DFT results

TASK on r2SCAN+rVV10 geometries run on HfS2 (P-3m1) with Re on 11.1% of the Hf sites (1.7×10²¹ cm⁻³), bulk layered crystal, periodic array of neutral dopants, at the undoped r2SCAN+rVV10 lattice, no spin-orbit coupling (remark: not checked against measurements) finished: share of the conduction band edge on Re = 22 %, spin splitting of the conduction band edge (minority minus majority) = -0.410 eV